DFT results

r²SCAN predicts that orthorhombic W$_{2}$FeB$_{2}$ [No. 71] (remark: the magnetic order is undecided) has a maximum on-site magnetic moment of 1.61 μB, a μ_0M_s of 0.00 T, a Fermi-level spin polarization magnitude of 0.00 % and an energy of the lowest non-ferromagnetic order relative to the ferromagnetic state of -2 meV per magnetic atom.
r2SCAN+U gives monoclinic LiFeBO$_{3}$ [No. 15] a maximum on-site magnetic moment of 3.26 μB, a μ_0M_s of 0.00 T and an energy of the lowest non-ferromagnetic order relative to the ferromagnetic state of -9.3 meV per magnetic atom.
r2SCAN+U gives MoP2O7 [C2] a maximum on-site magnetic moment of 1.13 μB, a μ_0M_s of 0.00 T and an energy of the lowest non-ferromagnetic order relative to the ferromagnetic state of -3 meV per magnetic atom.
r²SCAN gives Fe4CoGa [P3m1] a maximum on-site magnetic moment of 2.92 μB, a μ_0M_s of 2.06 T, a Fermi-level spin polarization magnitude of 49 % and an energy of the lowest non-ferromagnetic order relative to the ferromagnetic state of 88 meV per magnetic atom.
r2SCAN+U predicts that monoclinic Na$_{2}$MgMnO$_{4}$ [No. 10] has a maximum on-site magnetic moment of 2.68 μB, a μ_0M_s of 0.00 T and an energy of the lowest non-ferromagnetic order relative to the ferromagnetic state of -2 meV per magnetic atom.
r²SCAN gives tetragonal Sc$_{3}$MgCo$_{2}$ [No. 123] a maximum on-site magnetic moment of 1.32 μB, a μ_0M_s of 0.11 T, a Fermi-level spin polarization magnitude of 86.2 % and an energy of the lowest non-ferromagnetic order relative to the ferromagnetic state of 12 meV per magnetic atom.
r²SCAN gives LaIr2O6 [P-31m] a maximum on-site magnetic moment of 0.63 μB, a μ_0M_s of 0.00 T and an energy of the lowest non-ferromagnetic order relative to the ferromagnetic state of -7 meV per magnetic atom.
r²SCAN predicts that orthorhombic NbFeB$_{2}$ [No. 62] has a maximum on-site magnetic moment of 2.16 μB, a μ_0M_s of 0.00 T, a Fermi-level spin polarization magnitude of 0.00 % and an energy of the lowest non-ferromagnetic order relative to the ferromagnetic state of -103 meV per magnetic atom.
r²SCAN predicts that orthorhombic Mn$_{5}$RhAs$_{3}$ [No. 38] has a maximum on-site magnetic moment of 4.03 μB, a μ_0M_s of 0.43 T, a Fermi-level spin polarization magnitude of 26 % and an energy of the lowest non-ferromagnetic order relative to the ferromagnetic state of -164 meV per magnetic atom.
r²SCAN gives tetragonal VNiAl [No. 99] (remark: the magnetic order is undecided) a maximum on-site magnetic moment of 1.42 μB, a μ_0M_s of 0.22 T, a Fermi-level spin polarization magnitude of 10 % and an energy of the lowest non-ferromagnetic order relative to the ferromagnetic state of 1 meV per magnetic atom.
r²SCAN predicts that tetragonal MnCo$_{5}$Ga$_{2}$ [No. 123] has a maximum on-site magnetic moment of 3.26 μB, a μ_0M_s of 1.29 T, a Fermi-level spin polarization magnitude of 4 % and an energy of the lowest non-ferromagnetic order relative to the ferromagnetic state of 103 meV per magnetic atom.
r²SCAN predicts that Fe9Ga7O24 [P1] has a maximum on-site magnetic moment of 3.82 μB, a μ_0M_s of 0.00 T and an energy of the lowest non-ferromagnetic order relative to the ferromagnetic state of -215 meV per magnetic atom.
r²SCAN gives triclinic Y$_{3}$Fe$_{4}$Al$_{2}$ [No. 2] a maximum on-site magnetic moment of 2.70 μB, a μ_0M_s of 0.00 T, a Fermi-level spin polarization magnitude of 0.00 % and an energy of the lowest non-ferromagnetic order relative to the ferromagnetic state of -51 meV per magnetic atom.
r²SCAN predicts that trigonal FeCoGa [No. 164] has a maximum on-site magnetic moment of 2.96 μB, a μ_0M_s of 1.27 T, a Fermi-level spin polarization magnitude of 21 % and an energy of the lowest non-ferromagnetic order relative to the ferromagnetic state of 51 meV per magnetic atom.
r²SCAN predicts that trigonal BiTiRuO$_{6}$ [No. 149] has a maximum on-site magnetic moment of 1.54 μB, a μ_0M_s of 0.00 T and an energy of the lowest non-ferromagnetic order relative to the ferromagnetic state of -36 meV per magnetic atom.
r²SCAN predicts that monoclinic Ti$_{6}$GaC$_{3}$ [No. 11] (remark: the magnetic order is undecided) has a maximum on-site magnetic moment of 0.09 μB, a μ_0M_s of 0.04 T and a Fermi-level spin polarization magnitude of 8 %.
r2SCAN+U gives α-Fe$_{2}$O$_{3}$ [No. 167] a maximum on-site magnetic moment of 3.89 μB, a μ_0M_s of 0.00 T and an energy of the lowest non-ferromagnetic order relative to the ferromagnetic state of -253.8 meV per magnetic atom. Experimentally, it has an ordered moment of 5 μB (α, corundum, for Fe) and a saturation magnetisation of 0.003 T (α, canted antiferromagnet, weak net moment).
r²SCAN predicts that monoclinic FeCoAs$_{4}$ [No. 10] (remark: the magnetic order is undecided) has a maximum on-site magnetic moment of 0.81 μB, a μ_0M_s of 0.00 T, a Fermi-level spin polarization magnitude of 17 % and an energy of the lowest non-ferromagnetic order relative to the ferromagnetic state of -4 meV per magnetic atom.
r²SCAN predicts that GdFeSi [P4/nmm] has a maximum on-site magnetic moment of 7.27 μB, a μ_0M_s of 1.14 T, a Fermi-level spin polarization magnitude of 0.00 % and an energy of the lowest non-ferromagnetic order relative to the ferromagnetic state of -19 meV per magnetic atom. When it is measured, the saturation moment per atom is 2.37 μB (PbFCl type).
r²SCAN predicts that tetragonal ScMnRh$_{2}$ [No. 123] has a maximum on-site magnetic moment of 3.97 μB, a μ_0M_s of 0.86 T, a Fermi-level spin polarization magnitude of 17 % and an energy of the lowest non-ferromagnetic order relative to the ferromagnetic state of 46 meV per magnetic atom.
r²SCAN predicts that orthorhombic Gd$_{3}$ReO$_{7}$ [No. 63] (remark: the magnetic order is undecided) has a maximum on-site magnetic moment of 6.87 μB, a μ_0M_s of 0.00 T and an energy of the lowest non-ferromagnetic order relative to the ferromagnetic state of -17 meV per magnetic atom.
r²SCAN predicts that tetragonal MnGaAl$_{2}$ [No. 139] has a maximum on-site magnetic moment of 3.19 μB, a μ_0M_s of 0.00 T, a Fermi-level spin polarization magnitude of 0.00 % and an energy of the lowest non-ferromagnetic order relative to the ferromagnetic state of -95 meV per magnetic atom.
r²SCAN predicts that cubic Ti$_{3}$Sn [No. 221] has a maximum on-site magnetic moment of 1.07 μB, a μ_0M_s of 0.63 T, a Fermi-level spin polarization magnitude of 54 % and an energy of the lowest non-ferromagnetic order relative to the ferromagnetic state of 15 meV per magnetic atom.
r2SCAN+U predicts that monoclinic LaFeGe$_{2}$O$_{7}$ [No. 14] has a maximum on-site magnetic moment of 3.90 μB, a μ_0M_s of 0.00 T and an energy of the lowest non-ferromagnetic order relative to the ferromagnetic state of -5 meV per magnetic atom.